DFT results

NaTaWN4 (I-4) by DFT (r2SCAN) → net magnetic moment μ 0.00 μ_B/atom
GdMo16O44 (P1) by r2SCAN+U → V/N 15.7 Å3/atom
lanthanum gallium phosphide La3GaP4 (Cmc21) by r2SCAN+rVV10 → V/N 25.9 Å3/atom
Mn3B (Cmcm) by DFT (r2SCAN) → energy of the FM state above the lowest magnetic order (collinear or noncollinear) 215 meV per magnetic atom
indium tantalum nitride InTa3N6 (C2/m) by DFT (r2SCAN) → ρ_calc 9.09 g/cm^3, formation energy with respect to competing phases 61 meV per atom, cohesive energy 6.48 eV per atom
tin(IV) pyrophosphate (SnP2O7) (R-3) by DFT (r2SCAN) → E_form -2.23 eV per atom
intermetallic Pt3Zn5Sn2 (P63/mmc) by DFT (r2SCAN) → E_form -0.44 eV per atom
UNb3 (P2/m) by DFT (r2SCAN) → ρ_calc 11.53 g/cm^3, formation energy with respect to competing phases -5 meV per atom, cohesive energy 6.20 eV per atom, density of states at the Fermi energy 1.25 per eV per atom
ferric arsenate (FeAsO4) (I41md) by r2SCAN+U → maximal altermagnetic spin-splitting energy 0.69 eV, mean altermagnetic band splitting 0.140 eV, energy gain of the most stable altermagnetic configuration over the lowest non-altermagnetic one 7.9 meV per magnetic atom
V3BN4 (P63mc) by DFT (r2SCAN) → net magnetic moment μ 0.00 μ_B/atom
titanium ruthenium oxide Ti2RuO6 (Pmn21) by r2SCAN+U → ρ_calc 5.14 g/cm^3, formation energy with respect to competing phases 29 meV per atom
thallium indium selenide Tl4In2Se5 (Pna21), (110)-oriented surface by r2SCAN+rVV10 → γ_surf 0.38 J m-2